DFT-HSE06 predicts that zirconium at the titanium position (ZrTi) in rhombohedral TiBaO3 (remark: this charge state isn't settled) has a nearest-neighbour Zr–O distance, charge state +1 of 2.03 Å, a Δr(Zr) from the lattice site, q = +1 of 0.19 Å, a nearest-neighbour Zr–O distance, charge state 0 of 2.04 Å and a Δr(Zr) from the lattice site, q = 0 of 0.18 Å.